Relaxed structures from a DFT study of Ru substituting for Si at the (101) twin boundary in MnP-type NiSi

They can include metastable forms and reference structures, such as a clean host or a free molecule. Learned potentials proposed many of the starting structures, and made any amorphous part.

A slab (112 Ni, 1 Ru and 111 Si atoms), relaxed in r2SCAN with the first 40 atoms held:
224
Lattice="6.6893 7.5588 0 -6.6893 7.5588 0 0 0 38.27" pbc="T T F"
Ni -0.835 4.032 16.086
Ni -0.835 11.591 16.086
Ni 2.51 3.987 16.232
Si -2.513 5.596 16.167
Si 0.843 5.596 16.166
Si 4.176 5.596 16.167
Ni 2.51 11.546 16.232
Si 0.843 13.155 16.166
Ni -5.717 7.916 16.297
Ni -2.641 7.917 16.297
Ni 0.972 7.916 16.297
Ni 4.048 7.916 16.297
Ni -2.233 2.606 17.647
Ni 0.563 2.605 17.648
Ni -2.233 10.165 17.647
Ni 0.563 10.163 17.648
Si -0.835 8.24 17.679
Si 5.854 8.24 17.679
Si -4.179 8.942 17.774
Si 2.51 8.942 17.774
Si -4.178 5.164 18.203
Si 2.511 5.164 18.203
Si -0.835 4.461 18.295
Ni -2.232 6.383 18.331
Ni 0.562 6.382 18.329
Ni 4.457 6.383 18.331
Si -0.835 12.02 18.295
Ni 0.562 13.941 18.329
Ni -2.638 4.144 19.686
Ni 0.971 4.143 19.681
Ni -2.638 11.704 19.686
Ni 0.971 11.702 19.681
Si 0.845 1.825 19.814
Ni -4.18 7.777 19.752
Ni 2.509 7.777 19.752
Si -2.514 9.383 19.81
Si 0.845 9.383 19.814
Si 4.175 9.383 19.81
Ni -0.833 7.823 19.89
Ni 5.856 7.823 19.89
Ni -0.836 3.483 6.493
Ni 2.509 3.48 6.496
Si -4.181 5.72 6.548
Si 2.511 5.721 6.548
Ni -5.85 7.279 6.548
Ni -2.512 7.279 6.549
Ni 0.842 7.279 6.548
Ni 4.18 7.279 6.548
Ni -0.836 11.039 6.493
Ni 2.509 11.038 6.496
Si -0.835 13.282 6.55
Si -0.836 5.726 6.551
Si -0.836 1.274 7.085
Si -4.182 8.832 7.094
Si -0.836 8.831 7.086
Si 2.51 8.832 7.094
Si -2.506 3.148 7.88
Si 0.835 3.147 7.88
Si -2.506 10.706 7.88
Si 0.835 10.705 7.88
Si -2.507 6.267 8.539
Si 0.837 6.268 8.538
Si 4.184 6.267 8.539
Si 0.836 13.826 8.538
Ni -0.835 4.716 8.748
Ni 2.51 4.717 8.748
Ni -0.835 12.274 8.748
Ni 2.509 12.275 8.748
Ni 0.831 0.974 8.788
Ni -2.503 8.533 8.788
Ni 0.832 8.533 8.788
Ni 4.187 8.533 8.788
Ni -4.181 6.922 10.15
Ni 2.509 6.922 10.15
Ni -2.508 3.211 10.178
Ni 0.836 3.211 10.177
Ni -0.835 6.919 10.156
Ni 5.854 6.919 10.156
Ni -2.508 10.769 10.177
Ni 0.836 10.769 10.177
Si -0.837 1.619 10.32
Si -4.182 9.183 10.303
Si -0.837 9.177 10.319
Si 2.508 9.183 10.303
Si -0.834 4.713 10.988
Si 2.511 4.719 10.983
Si -0.834 12.272 10.988
Si 2.511 12.278 10.983
Si -5.854 6.637 11.704
Si -2.505 6.638 11.704
Si 0.835 6.637 11.704
Si 4.184 6.638 11.704
Si 0.837 2.176 12.283
Si -2.505 9.734 12.283
Si 0.837 9.734 12.282
Si 4.184 9.734 12.283
Ni -4.18 8.157 12.445
Ni 2.51 8.157 12.445
Ni -0.834 8.155 12.487
Ni 5.856 8.155 12.487
Ni -2.512 4.43 12.55
Ni 0.845 4.431 12.551
Ni -2.512 11.989 12.55
Ni 0.845 11.99 12.551
Ni -0.836 2.787 13.848
Ni -0.836 10.346 13.848
Ni -4.181 10.383 13.854
Ni 2.509 10.383 13.854
Ni -5.858 6.643 13.975
Ni -2.504 6.643 13.975
Ni 0.832 6.643 13.975
Ni 4.186 6.643 13.974
Si -0.836 5.077 14.112
Si -0.836 12.636 14.112
Si -4.18 5.074 14.173
Si 2.51 5.074 14.173
Si -4.18 8.181 14.673
Si 2.51 8.181 14.673
Si -0.835 8.146 14.798
Si 5.854 8.146 14.798
Si 0.834 2.522 15.405
Si -2.506 10.081 15.405
Si 0.834 10.081 15.405
Si 4.183 10.081 15.405
Si -2.502 6.314 20.576
Si 0.837 6.307 20.569
Si 4.182 6.307 20.569
Si 0.83 13.868 20.572
Si -0.836 4.376 21.183
Si -0.835 11.932 21.177
Si 2.511 4.404 21.303
Si 2.51 11.976 21.304
Si -4.179 8.866 21.809
Si 2.517 8.86 21.806
Si -0.857 1.308 21.862
Si -0.82 8.863 21.868
Ni -2.512 2.877 22.023
Ni 0.823 2.871 21.985
Ni -2.495 10.422 22.01
Ni 0.842 10.431 22
Ni -4.186 6.616 22.127
Ni -0.821 6.576 22.136
Ni 2.509 6.609 22.124
Ni -0.844 14.134 22.124
Ni -5.883 8.211 23.408
Ni -2.494 8.22 23.436
Ni 0.88 8.213 23.44
Ni -0.834 4.388 23.501
Ni 2.511 4.375 23.529
Ni 4.165 8.222 23.456
Ni -0.832 11.923 23.483
Ni 2.512 11.945 23.537
Si -2.504 5.954 23.666
Si 0.851 5.962 23.712
Si 4.185 5.952 23.676
Si 0.822 13.518 23.694
Si 0.797 2.847 24.236
Si -2.521 2.869 24.308
Si -2.493 10.42 24.282
Si 0.866 10.412 24.262
Si -4.221 8.467 24.946
Si -0.838 0.947 25.013
Si -0.786 8.473 24.992
Si 2.517 8.509 25.064
Si -0.83 12.939 25.627
Si -4.2 5.417 25.667
Si -0.789 5.415 25.675
Si 2.54 5.398 25.658
Ni -2.504 7.005 25.73
Ni 2.439 3.139 25.787
Ni -5.898 6.971 25.829
Ni 4.204 6.98 25.798
Ni -0.755 10.693 25.841
Ni -0.822 3.162 25.851
Ni 0.893 6.971 25.866
Ni 2.472 10.714 25.895
Si -2.553 9.882 27.022
Ni -2.479 4.746 27.184
Ni 4.18 4.729 27.22
Ni -4.28 8.42 27.201
Ni -0.756 8.443 27.226
Ni -0.811 0.938 27.293
Ni 0.937 4.811 27.291
Ni 0.827 12.377 27.25
Si 0.864 2.531 27.43
Ni 2.477 8.495 27.357
Si 4.158 10.071 27.472
Si 0.785 10.069 27.57
Si -2.455 6.933 27.924
Si 4.197 6.94 28.023
Si -5.851 6.994 28.215
Si 0.847 7.013 28.257
Si -0.798 5.028 28.815
Si -4.122 5.104 28.778
Si -0.858 12.674 28.879
Si 2.641 5.055 29.003
Ru -1.509 10.416 28.969
Si -3.925 9.616 29.167
Si -0.835 2.069 29.291
Ni 0.966 3.513 29.492
Si 2.459 9.562 29.509
Ni 0.935 11.232 29.481
Ni -2.525 3.582 29.644
Ni -3.871 7.295 29.61
Ni -1.102 7.282 29.642
Ni 2.798 7.283 29.723
Ni 5.639 7.299 29.75
Ni -0.024 9.304 30.723
Ni -3.273 11.231 30.729
Si -2.229 9.041 30.833
Si -2.42 5.828 30.944
Ni -0.368 5.059 31.011
Ni -4.5 5.234 31.009
Si -5.755 7.186 31.034
Si 4.221 5.851 31.106
Si 0.67 7.189 31.061
Ni -0.309 12.725 31.066
Si 4.321 8.958 31.188
Ni -0.141 1.677 31.304
Ni 2.032 5.509 31.322
Ni -4.42 9.051 31.315
Ni 2.169 8.797 31.638
Si 1.271 10.876 31.714
Si 1.277 3.456 31.813

A slab (112 Ni, 1 Ru and 111 Si atoms), relaxed in r2SCAN with the first 40 atoms held:
224
Lattice="6.6893 7.5588 0 -6.6893 7.5588 0 0 0 38.27" pbc="T T F"
Ni -0.835 4.032 16.086
Ni -0.835 11.591 16.086
Ni 2.51 3.987 16.232
Si -2.513 5.596 16.167
Si 0.843 5.596 16.166
Si 4.176 5.596 16.167
Ni 2.51 11.546 16.232
Si 0.843 13.155 16.166
Ni -5.717 7.916 16.297
Ni -2.641 7.917 16.297
Ni 0.972 7.916 16.297
Ni 4.048 7.916 16.297
Ni -2.233 2.606 17.647
Ni 0.563 2.605 17.648
Ni -2.233 10.165 17.647
Ni 0.563 10.163 17.648
Si -0.835 8.24 17.679
Si 5.854 8.24 17.679
Si -4.179 8.942 17.774
Si 2.51 8.942 17.774
Si -4.178 5.164 18.203
Si 2.511 5.164 18.203
Si -0.835 4.461 18.295
Ni -2.232 6.383 18.331
Ni 0.562 6.382 18.329
Ni 4.457 6.383 18.331
Si -0.835 12.02 18.295
Ni 0.562 13.941 18.329
Ni -2.638 4.144 19.686
Ni 0.971 4.143 19.681
Ni -2.638 11.704 19.686
Ni 0.971 11.702 19.681
Si 0.845 1.825 19.814
Ni -4.18 7.777 19.752
Ni 2.509 7.777 19.752
Si -2.514 9.383 19.81
Si 0.845 9.383 19.814
Si 4.175 9.383 19.81
Ni -0.833 7.823 19.89
Ni 5.856 7.823 19.89
Ni -0.835 3.483 6.493
Ni 2.509 3.48 6.497
Si -4.18 5.721 6.549
Si 2.511 5.721 6.549
Ni -5.85 7.279 6.548
Ni -2.512 7.28 6.549
Ni 0.842 7.28 6.548
Ni 4.179 7.28 6.549
Ni -0.836 11.04 6.493
Ni 2.509 11.039 6.497
Si -0.835 5.726 6.551
Si -0.835 13.283 6.551
Si -0.836 1.274 7.085
Si -4.181 8.832 7.094
Si -0.836 8.832 7.086
Si 2.51 8.832 7.094
Si -2.506 3.148 7.88
Si 0.835 3.148 7.88
Si -2.506 10.707 7.88
Si 0.835 10.706 7.88
Si -2.507 6.268 8.539
Si 0.837 6.268 8.539
Si 4.184 6.268 8.539
Si 0.836 13.827 8.539
Ni -0.835 4.717 8.749
Ni 2.51 4.717 8.748
Ni -0.835 12.275 8.749
Ni 2.51 12.276 8.748
Ni 0.831 0.975 8.789
Ni -2.503 8.533 8.788
Ni 0.832 8.533 8.788
Ni 4.187 8.533 8.788
Ni -4.18 6.922 10.15
Ni 2.51 6.922 10.15
Ni -2.508 3.211 10.178
Ni 0.836 3.211 10.178
Ni -0.835 6.92 10.156
Ni 5.854 6.92 10.156
Ni -2.508 10.77 10.178
Ni 0.836 10.77 10.178
Si -0.837 1.619 10.32
Si -4.181 9.183 10.303
Si -0.837 9.178 10.319
Si 2.509 9.183 10.303
Si -0.834 4.714 10.988
Si 2.511 4.719 10.983
Si -0.834 12.272 10.988
Si 2.511 12.278 10.983
Si -5.854 6.638 11.704
Si -2.505 6.638 11.705
Si 0.835 6.638 11.704
Si 4.184 6.638 11.705
Si 0.837 2.176 12.283
Si -2.505 9.734 12.283
Si 0.837 9.735 12.283
Si 4.184 9.734 12.283
Ni -4.18 8.158 12.445
Ni 2.51 8.158 12.445
Ni -0.833 8.156 12.487
Ni 5.856 8.156 12.488
Ni -2.512 4.43 12.551
Ni 0.845 4.431 12.551
Ni -2.512 11.989 12.55
Ni 0.845 11.99 12.551
Ni -0.836 2.787 13.849
Ni -0.836 10.346 13.848
Ni -4.18 10.383 13.854
Ni 2.509 10.383 13.854
Ni -5.858 6.643 13.975
Ni -2.504 6.643 13.975
Ni 0.831 6.643 13.975
Ni 4.186 6.643 13.975
Si -0.836 5.077 14.112
Si -0.835 12.636 14.112
Si -4.18 5.074 14.173
Si 2.509 5.074 14.173
Si -4.18 8.181 14.673
Si 2.51 8.181 14.673
Si -0.835 8.146 14.798
Si 5.854 8.145 14.798
Si 0.835 2.522 15.406
Si -2.506 10.081 15.405
Si 0.834 10.081 15.405
Si 4.183 10.081 15.405
Si -2.506 6.31 20.573
Si 0.831 6.308 20.57
Si 4.191 6.309 20.573
Si 0.834 13.866 20.572
Si -0.835 4.371 21.182
Si -0.832 11.932 21.181
Si 2.507 4.411 21.297
Si 2.511 11.967 21.31
Si -4.191 8.863 21.804
Si 2.52 8.866 21.801
Si -0.835 1.302 21.878
Si -0.836 8.867 21.865
Ni -2.498 2.869 22.02
Ni 0.828 2.867 22.016
Ni -2.51 10.432 21.993
Ni 0.836 10.433 21.997
Ni -4.183 6.611 22.126
Ni -0.837 6.575 22.129
Ni 2.513 6.611 22.113
Ni -0.832 14.138 22.135
Ni -2.533 8.213 23.411
Ni 0.871 8.215 23.411
Ni -0.834 4.368 23.493
Ni 2.51 4.359 23.518
Ni -5.839 8.221 23.461
Ni 4.164 8.228 23.453
Ni -0.832 11.943 23.489
Ni 2.512 11.941 23.544
Si 0.846 5.946 23.665
Si -2.504 5.957 23.694
Si 4.173 5.958 23.673
Si 0.843 13.528 23.702
Si -2.513 2.867 24.3
Si 0.847 2.86 24.299
Si -2.523 10.414 24.253
Si 0.838 10.421 24.26
Si -0.831 8.495 24.905
Si -4.162 8.493 25.037
Si 2.487 8.524 25.039
Si 5.855 8.492 25.021
Si -0.83 5.389 25.634
Si 2.515 5.381 25.641
Si -0.839 12.988 25.628
Si -4.157 5.425 25.676
Ni -5.837 7.002 25.842
Ni -2.487 6.976 25.799
Ni 0.86 6.958 25.761
Ni 4.163 6.995 25.777
Ni -0.854 10.728 25.784
Ni -0.834 3.138 25.862
Ni 2.542 3.135 25.878
Ni 2.474 10.721 25.866
Ni -0.834 8.469 27.085
Ni -2.472 4.747 27.244
Ni 4.194 4.742 27.201
Ni 0.817 4.768 27.246
Ni 0.836 12.42 27.188
Ni -4.106 8.481 27.307
Ni 2.404 8.509 27.315
Ni 5.857 8.476 27.287
Si 0.877 2.472 27.43
Si 0.714 10.135 27.408
Si -2.381 10.039 27.525
Si 4.13 10.049 27.456
Si 0.781 6.912 28.036
Si 4.123 6.964 28.005
Si -2.301 7.001 28.102
Si -5.818 7.027 28.209
Si 2.554 4.987 28.832
Si -4.142 5.076 28.819
Si -0.854 12.68 28.777
Si -0.861 5.022 28.908
Si -0.858 2.011 29.3
Ru 0.381 8.714 29.378
Si -4.12 9.565 29.379
Ni 0.824 11.253 29.364
Ni 0.868 3.484 29.483
Si 2.519 9.582 29.484
Ni -2.531 3.523 29.644
Ni -2.362 11.073 29.598
Ni -3.928 7.221 29.668
Ni 2.732 7.195 29.745
Ni 5.609 7.282 29.694
Ni -1.34 6.989 30.185
Si -2.335 8.968 30.863
Ni 2.093 5.08 31.039
Si 4.175 5.789 30.965
Si -5.849 7.038 31.035
Ni -0.447 12.639 30.985
Ni 2.01 12.604 31.042
Ni -0.434 4.826 31.122
Si 0.741 6.882 31.135
Si -2.588 5.49 31.201
Si 4.217 8.96 31.196
Ni -0.262 1.508 31.355
Ni -4.523 8.86 31.477
Ni 2.04 8.771 31.58
Si 0.744 10.698 31.556
Si 1.116 3.223 31.848
Ni -0.387 8.773 31.817

A slab (112 Ni, 1 Ru and 111 Si atoms), relaxed in r2SCAN with the first 40 atoms held:
224
Lattice="6.6893 7.5588 0 -6.6893 7.5588 0 0 0 38.27" pbc="T T F"
Ni -0.835 4.032 16.086
Ni -0.835 11.591 16.086
Ni 2.51 3.987 16.232
Si -2.513 5.596 16.167
Si 0.843 5.596 16.166
Si 4.176 5.596 16.167
Ni 2.51 11.546 16.232
Si 0.843 13.155 16.166
Ni -5.717 7.916 16.297
Ni -2.641 7.917 16.297
Ni 0.972 7.916 16.297
Ni 4.048 7.916 16.297
Ni -2.233 2.606 17.647
Ni 0.563 2.605 17.648
Ni -2.233 10.165 17.647
Ni 0.563 10.163 17.648
Si -0.835 8.24 17.679
Si 5.854 8.24 17.679
Si -4.179 8.942 17.774
Si 2.51 8.942 17.774
Si -4.178 5.164 18.203
Si 2.511 5.164 18.203
Si -0.835 4.461 18.295
Ni -2.232 6.383 18.331
Ni 0.562 6.382 18.329
Ni 4.457 6.383 18.331
Si -0.835 12.02 18.295
Ni 0.562 13.941 18.329
Ni -2.638 4.144 19.686
Ni 0.971 4.143 19.681
Ni -2.638 11.704 19.686
Ni 0.971 11.702 19.681
Si 0.845 1.825 19.814
Ni -4.18 7.777 19.752
Ni 2.509 7.777 19.752
Si -2.514 9.383 19.81
Si 0.845 9.383 19.814
Si 4.175 9.383 19.81
Ni -0.833 7.823 19.89
Ni 5.856 7.823 19.89
Ni -0.836 3.483 6.493
Ni 2.509 3.48 6.496
Si -4.181 5.721 6.548
Si 2.511 5.721 6.549
Ni -5.85 7.279 6.548
Ni -2.512 7.28 6.549
Ni 0.842 7.28 6.548
Ni 4.18 7.279 6.548
Ni -0.836 11.04 6.493
Ni 2.509 11.039 6.496
Si -0.836 5.726 6.551
Si -0.835 13.282 6.55
Si -0.835 1.274 7.085
Si -4.182 8.833 7.094
Si -0.836 8.831 7.086
Si 2.51 8.832 7.094
Si -2.506 3.148 7.88
Si 0.835 3.148 7.88
Si -2.506 10.707 7.88
Si 0.835 10.706 7.88
Si -2.507 6.268 8.539
Si 0.837 6.268 8.538
Si 4.184 6.268 8.539
Si 0.836 13.827 8.538
Ni -0.835 4.717 8.748
Ni 2.51 4.717 8.748
Ni -0.835 12.275 8.748
Ni 2.509 12.276 8.748
Ni 0.831 0.975 8.788
Ni -2.503 8.533 8.788
Ni 0.832 8.533 8.788
Ni 4.188 8.533 8.788
Ni -4.18 6.922 10.15
Ni 2.51 6.922 10.15
Ni -2.508 3.211 10.177
Ni 0.836 3.211 10.178
Ni -0.835 6.92 10.156
Ni 5.854 6.92 10.156
Ni -2.508 10.77 10.177
Ni 0.836 10.77 10.177
Si -0.837 1.619 10.32
Si -4.181 9.183 10.303
Si -0.837 9.178 10.319
Si 2.508 9.183 10.303
Si -0.834 4.714 10.988
Si 2.511 4.719 10.983
Si -0.834 12.272 10.988
Si 2.511 12.278 10.983
Si -5.854 6.637 11.705
Si -2.505 6.638 11.704
Si 0.835 6.638 11.704
Si 4.184 6.638 11.704
Si 0.837 2.176 12.283
Si -2.505 9.734 12.283
Si 0.837 9.735 12.282
Si 4.184 9.734 12.283
Ni -4.18 8.157 12.445
Ni 2.51 8.157 12.445
Ni -0.834 8.156 12.487
Ni 5.856 8.156 12.488
Ni -2.512 4.431 12.55
Ni 0.845 4.431 12.551
Ni -2.512 11.989 12.55
Ni 0.845 11.99 12.55
Ni -0.836 2.787 13.848
Ni -0.836 10.346 13.848
Ni -4.18 10.383 13.854
Ni 2.509 10.383 13.854
Ni -5.858 6.643 13.975
Ni -2.504 6.643 13.975
Ni 0.832 6.644 13.975
Ni 4.186 6.643 13.975
Si -0.835 5.077 14.112
Si -0.836 12.636 14.112
Si -4.18 5.074 14.173
Si 2.509 5.074 14.173
Si -4.18 8.181 14.673
Si 2.51 8.181 14.673
Si -0.835 8.146 14.798
Si 5.854 8.146 14.798
Si 0.835 2.522 15.405
Si -2.506 10.081 15.405
Si 0.834 10.081 15.405
Si 4.183 10.081 15.405
Si -2.5 6.311 20.573
Si 0.834 6.307 20.568
Si 4.18 6.313 20.573
Si 0.835 13.87 20.57
Si -0.829 4.374 21.183
Si -0.837 11.937 21.175
Si 2.504 4.41 21.306
Si 2.512 11.973 21.3
Si -4.179 8.861 21.811
Si 2.511 8.867 21.807
Si -0.834 1.303 21.87
Si -0.836 8.871 21.863
Ni -2.499 2.872 22.005
Ni 0.833 2.867 22.012
Ni -2.508 10.431 22.004
Ni 0.832 10.439 21.989
Ni -4.179 6.612 22.123
Ni -0.826 6.578 22.132
Ni 2.499 6.614 22.126
Ni -0.835 14.135 22.127
Ni -5.843 8.219 23.448
Ni -2.504 8.218 23.435
Ni 0.844 8.222 23.422
Ni 4.171 8.218 23.435
Ni -0.819 4.379 23.497
Ni 2.497 4.38 23.537
Ni -0.834 11.945 23.483
Ni 2.513 11.947 23.526
Si -2.495 5.953 23.671
Si 0.837 5.979 23.726
Si 4.176 5.953 23.668
Si 0.837 13.524 23.692
Si -2.493 2.86 24.27
Si 0.836 2.857 24.285
Si -2.517 10.419 24.269
Si 0.835 10.424 24.253
Si -4.168 8.494 25.017
Si -0.805 8.497 25.001
Si 2.483 8.503 25.004
Si 5.848 8.49 25.011
Si -4.153 5.43 25.648
Si -0.86 12.982 25.633
Si -0.795 5.389 25.661
Si 2.469 5.396 25.673
Ni -5.853 7.013 25.821
Ni -2.464 6.994 25.766
Ni 4.142 6.994 25.762
Ni -0.843 10.719 25.811
Ni 2.516 10.721 25.817
Ni -0.829 3.14 25.85
Ni 2.504 3.143 25.855
Ni 0.836 6.969 25.891
Ni -2.442 4.786 27.195
Ni 4.125 4.786 27.194
Ni 0.837 12.416 27.151
Ni -0.848 0.958 27.283
Ni 0.838 4.784 27.303
Ni -4.163 8.516 27.284
Ni -0.751 8.484 27.276
Ni 2.43 8.487 27.275
Si 0.837 10.133 27.341
Si -2.446 10.07 27.404
Si 4.125 10.072 27.404
Si 0.839 2.519 27.469
Si -2.494 6.974 27.98
Si 4.173 6.975 27.976
Si -5.853 7.076 28.183
Si 0.839 6.954 28.351
Si -4.195 5.173 28.707
Si -0.818 12.734 28.707
Si -0.818 5.032 29.063
Si 2.5 5.03 29.06
Ni 0.835 11.188 29.338
Si -0.964 2.057 29.355
Ni -2.715 3.609 29.43
Si -0.736 9.542 29.389
Si 2.413 9.547 29.389
Si -4.047 9.615 29.356
Ni -2.294 11.165 29.429
Ni 0.84 3.466 29.547
Ni -3.981 7.291 29.65
Ni -1.093 7.302 29.606
Ni 2.773 7.306 29.6
Ni 5.653 7.293 29.65
Ru 0.847 5.859 30.677
Si -2.341 5.909 30.93
Si 4.006 5.919 30.938
Ni -0.461 12.697 30.938
Ni 2.127 12.696 30.936
Si -5.853 7.161 31.062
Ni -1.179 4.005 31.223
Ni 2.864 4.004 31.226
Si -2.418 9.712 31.334
Si 4.098 9.713 31.333
Ni -0.391 1.58 31.409
Ni -0.381 8.729 31.437
Ni 2.06 8.728 31.434
Ni -4.62 9.138 31.409
Si 0.838 10.668 31.519
Si 0.842 3.495 31.933

A slab (112 Ni and 112 Si atoms), relaxed in r2SCAN with the first 40 atoms held:
224
Lattice="6.6893 7.5588 0 -6.6893 7.5588 0 0 0 38.27" pbc="T T F"
Ni -0.835 4.032 16.086
Ni -0.835 11.591 16.086
Ni 2.51 3.987 16.232
Si -2.513 5.596 16.167
Si 0.843 5.596 16.166
Si 4.176 5.596 16.167
Ni 2.51 11.546 16.232
Si 0.843 13.155 16.166
Ni -5.717 7.916 16.297
Ni -2.641 7.917 16.297
Ni 0.972 7.916 16.297
Ni 4.048 7.916 16.297
Ni -2.233 2.606 17.647
Ni 0.563 2.605 17.648
Ni -2.233 10.165 17.647
Ni 0.563 10.163 17.648
Si -0.835 8.24 17.679
Si 5.854 8.24 17.679
Si -4.179 8.942 17.774
Si 2.51 8.942 17.774
Si -4.178 5.164 18.203
Si 2.511 5.164 18.203
Si -0.835 4.461 18.295
Ni -2.232 6.383 18.331
Ni 0.562 6.382 18.329
Ni 4.457 6.383 18.331
Si -0.835 12.02 18.295
Ni 0.562 13.941 18.329
Ni -2.638 4.144 19.686
Ni 0.971 4.143 19.681
Ni -2.638 11.704 19.686
Ni 0.971 11.702 19.681
Si 0.845 1.825 19.814
Ni -4.18 7.777 19.752
Ni 2.509 7.777 19.752
Si -2.514 9.383 19.81
Si 0.845 9.383 19.814
Si 4.175 9.383 19.81
Ni -0.833 7.823 19.89
Ni 5.856 7.823 19.89
Ni -0.835 3.481 6.493
Ni 2.509 3.479 6.496
Si -4.18 5.719 6.549
Si 2.51 5.719 6.549
Ni -5.849 7.278 6.548
Ni -2.511 7.278 6.549
Ni 0.841 7.278 6.548
Ni 4.179 7.278 6.549
Ni -0.835 11.039 6.493
Ni 2.509 11.037 6.496
Si -0.835 5.723 6.551
Si -0.835 13.281 6.551
Si -0.835 1.272 7.085
Si -4.181 8.831 7.094
Si -0.836 8.83 7.086
Si 2.509 8.831 7.094
Si -2.506 3.146 7.88
Si 0.835 3.146 7.88
Si -2.506 10.705 7.88
Si 0.835 10.704 7.88
Si -2.506 6.266 8.539
Si 0.837 6.266 8.538
Si 4.184 6.266 8.539
Si 0.837 13.825 8.538
Ni -0.835 4.715 8.748
Ni 2.51 4.715 8.748
Ni -0.835 12.273 8.749
Ni 2.51 12.274 8.748
Ni 0.831 0.973 8.788
Ni -2.503 8.532 8.788
Ni 0.832 8.532 8.788
Ni 4.187 8.532 8.788
Ni -4.18 6.921 10.15
Ni 2.51 6.921 10.15
Ni -2.508 3.21 10.177
Ni 0.836 3.21 10.178
Ni -0.835 6.918 10.156
Ni 5.854 6.918 10.156
Ni -2.508 10.768 10.177
Ni 0.836 10.768 10.178
Si -0.837 1.618 10.32
Si -4.181 9.182 10.303
Si -0.837 9.177 10.319
Si 2.509 9.182 10.303
Si -0.834 4.713 10.988
Si 2.511 4.718 10.983
Si -0.834 12.271 10.988
Si 2.511 12.277 10.983
Si -5.854 6.637 11.704
Si -2.505 6.637 11.705
Si 0.835 6.637 11.704
Si 4.184 6.637 11.705
Si 0.837 2.175 12.283
Si -2.505 9.733 12.283
Si 0.837 9.734 12.283
Si 4.184 9.733 12.283
Ni -4.179 8.157 12.446
Ni 2.51 8.156 12.445
Ni -0.834 8.155 12.488
Ni 5.856 8.155 12.488
Ni -2.512 4.43 12.551
Ni 0.845 4.43 12.55
Ni -2.512 11.989 12.55
Ni 0.845 11.989 12.551
Ni -0.836 2.787 13.848
Ni -0.836 10.346 13.848
Ni -4.18 10.382 13.854
Ni 2.509 10.383 13.854
Ni -5.858 6.643 13.975
Ni -2.504 6.643 13.975
Ni 0.832 6.643 13.975
Ni 4.186 6.642 13.975
Si -0.835 5.077 14.112
Si -0.835 12.636 14.112
Si -4.18 5.074 14.173
Si 2.509 5.074 14.173
Si -4.18 8.181 14.674
Si 2.51 8.181 14.674
Si -0.835 8.146 14.798
Si 5.854 8.145 14.798
Si 0.835 2.522 15.405
Si -2.506 10.081 15.405
Si 0.834 10.081 15.405
Si 4.183 10.08 15.405
Si -2.503 6.31 20.571
Si 0.834 6.308 20.567
Si 4.183 6.311 20.571
Si 0.834 13.868 20.572
Si -0.831 4.371 21.176
Si -0.836 11.934 21.178
Si 2.507 4.408 21.301
Si 2.511 11.97 21.302
Si -4.181 8.859 21.815
Si 2.511 8.865 21.807
Si -0.833 1.302 21.873
Si -0.837 8.867 21.864
Ni -2.5 2.87 22.004
Ni 0.833 2.864 22.018
Ni -2.507 10.429 22.005
Ni 0.832 10.434 21.998
Ni -4.177 6.612 22.126
Ni -0.833 6.576 22.126
Ni 2.507 6.612 22.12
Ni -0.839 14.135 22.13
Ni -2.507 8.215 23.438
Ni 0.844 8.212 23.428
Ni 4.172 8.215 23.437
Ni -0.833 4.365 23.484
Ni 2.511 4.364 23.527
Ni -5.846 8.215 23.461
Ni -0.836 11.949 23.489
Ni 2.513 11.951 23.53
Si 0.838 5.947 23.672
Si -2.492 5.96 23.686
Si 4.172 5.96 23.684
Si 0.836 13.524 23.688
Si -2.499 2.857 24.272
Si 0.835 2.85 24.29
Si -2.511 10.414 24.273
Si 0.835 10.424 24.259
Si -4.156 8.481 25.035
Si -0.821 8.5 24.994
Si 2.498 8.507 24.997
Si 5.832 8.477 25.029
Si -4.161 5.443 25.642
Si -0.822 5.367 25.628
Si 2.496 5.374 25.642
Si -0.854 12.993 25.628
Ni -5.855 7.019 25.825
Ni -2.454 6.983 25.819
Ni 0.837 6.964 25.79
Ni 4.13 6.983 25.817
Ni -0.833 10.724 25.814
Ni 2.506 10.728 25.819
Ni -0.838 3.12 25.855
Ni 2.513 3.122 25.86
Ni 0.836 12.41 27.145
Ni 0.836 4.705 27.189
Ni -2.498 4.775 27.195
Ni 4.18 4.773 27.194
Ni -4.106 8.502 27.313
Ni -0.763 8.466 27.266
Ni 2.441 8.467 27.263
Ni 5.783 8.501 27.312
Si -2.421 10.07 27.426
Si 0.837 10.119 27.374
Si 4.099 10.072 27.423
Si 0.837 2.443 27.46
Si 0.84 6.864 28.053
Si -2.379 6.969 28.107
Si 4.058 6.968 28.102
Si -5.854 7.084 28.154
Si -4.227 5.186 28.715
Si -0.786 12.744 28.716
Si -0.855 4.954 28.849
Si 2.532 4.953 28.846
Si -0.966 2.075 29.37
Si -0.719 9.483 29.403
Si 2.394 9.484 29.4
Si -4.051 9.634 29.37
Ni 0.838 11.179 29.372
Ni 0.836 3.51 29.501
Ni -2.749 3.612 29.465
Ni -2.266 11.171 29.466
Ni -4.034 7.312 29.635
Ni 5.704 7.312 29.637
Ni -0.711 7.142 29.691
Ni 2.397 7.141 29.687
Si 0.835 5.598 30.848
Si -2.454 5.904 30.758
Si 4.13 5.897 30.761
Ni -0.407 12.755 30.948
Ni 2.083 12.756 30.949
Ni -1.055 4.136 31.099
Ni 2.722 4.138 31.096
Si -5.853 7.181 31.115
Ni -0.409 1.57 31.433
Ni -4.611 9.13 31.432
Si -2.462 9.807 31.389
Si 4.13 9.802 31.386
Ni -0.405 8.981 31.509
Ni 2.071 8.975 31.503
Si 0.837 10.853 31.625
Si 0.834 3.363 32.023
